Simulation summary

Calculations on α-In$_2$Se$_3$-like monolayer Ga$_2$Te$_3$ (with sixfold metals and the middle anion centred (AbCaB), on the polar form's lattice) with DFT (PBEsol) (remark: not checked against measurements; the gap closes away from the polar form, so it's sensitive to the k-mesh; the polar form is unstable) yield a total energy minus that of the polar structure of 248.49 meV per 5-atom cell.

Calculations on a surface Zr atom (bonded to 8 O; 1.9 Å below the adsorbate-free surface's top heavy atom) beside intact adsorbed CF3COOH on hydroxylated monoclinic ZrO2(-111), with 4.5 bridging OH per nm² (coverage 0.75 per nm²) with HSE06 ΔSCF on r²SCAN+rVV10 geometries (remark: its lab check passed, but had no case like this; at best metastable, as a reacted form is lower; a bond of the surface opens; less sure for a transition metal in a compound) yield a Zr 3d5/2 core-level shift with respect to the substrate line of 0.20 eV.

With PBEsol on r²SCAN+rVV10 geometries, we obtain for perovskite BaTiO$_3$:Mg,W (1 Mg_Ti + 1 W_Ti per 8 f.u.) (lowest-energy config. found, stress = 0, SG Cm, pseudocubic a ≤ b ≤ c) (remark: not checked against measurements) an average Born effective charge of O along the a axis of -2.93 e, an average Born dynamical charge of O along b of -2.93 e and a Born effective charge along c averaged over all O ions of -2.82 e.

Calculations on a shorted capacitor of wurtzite Al0.67Sc0.33N (0001) on Mo(110) and under Ti-ended TiN(111) (8 cation planes thick, ordered alloy with zigzag chains of the rarer cation, bcc Mo and rock-salt TiN strained to fit the film, abrupt single-domain model) with LDA on r²SCAN+rVV10 geometries (remark: not checked against measurements; the top electrode is strained by up to 5.6%) yield a Δ[(φ$_n$,top + φ$_n$,bottom)/2] between polarization states (up − down) of 0.33 eV and an energy asymmetry between the polar states, E(P$_{up}$) − E(P$_{down}$) of 0.95 J/m^2.

Calculations on the (H$_{\mathrm{i}}$–S$_{\mathrm{As}}$) defect complex in GaAs (charge +1, spin 1/2, about C3v symmetry, nucleus: Ga with 4 As at 2.44 to 2.45 Å, 6.78 Å from the atom with the most spin, mean of 3 alike) with HSE06 hybrid DFT (remark: this charge is never the stable one; the isotropic part lacks core polarization) yield an A$_{iso}$(⁶⁹Ga) of 41.7 MHz and a b(⁶⁹Ga) (axial hf term, A∥ = a + 2b) of 3.82 MHz.

With G0W0@ωB97X-D3(BJ)//ωB97X-D3(BJ), we obtain for gaseous AlH3(C2H4) (name: (ethylene)trihydridoaluminium) (remark: not checked against measurements) an ionization energy of occupied level 2, counted from the highest, degenerate levels grouped of 11.6 eV, an ionization energy of occupied level 3, counted from the highest, degenerate levels grouped of 14.2 eV, an ionization energy of occupied level 4, counted from the highest, degenerate levels grouped of 14.6 eV, an ionization energy of occupied level 5, counted from the highest, degenerate levels grouped of 16.0 eV, an ionization energy of occupied level 6, counted from the highest, degenerate levels grouped of 17.5 eV and an ionization energy of occupied level 7, counted from the highest, degenerate levels grouped of 20.7 eV.

With optB88-vdW//rev-vdW-DF2, we obtain for the reaction Hf(HN(CH3)2)(N(CH3)2)2N* → Hf(N(CH3)2)2N* + HN(CH3)2* on Hf/N-terminated HfN(100) (remark: this method puts whole depositions too far uphill) a Δ$_r$E for separately adsorbed species of 0.11 eV.

With r²SCAN ΔSCF on r²SCAN+rVV10 geometries, we obtain for a surface O atom (bonded to 3 La, and to Zr of the adsorbate; 0.9 Å below the adsorbate-free surface's top heavy atom) beside the adsorbed product of the step O-H* + ZrCl4 → O-ZrCl3* + HCl on hydroxylated hexagonal La$_2$O$_3$(0001) (10.0 OH/nm²) (adsorbate coverage of 0.83 per nm²) (remark: its lab check passed, but had no case like this; one of several forms of this termination; the surface is metastable, as it has a lower form; the substrate's O line converged slowly; the product may have lower forms; a little less sure, as it converged slowly) an O 1s core-level shift with respect to the substrate line of 1.08 eV and a final-state relaxation term in BE(O 1s) − BE(substrate O 1s) of 0.27 eV.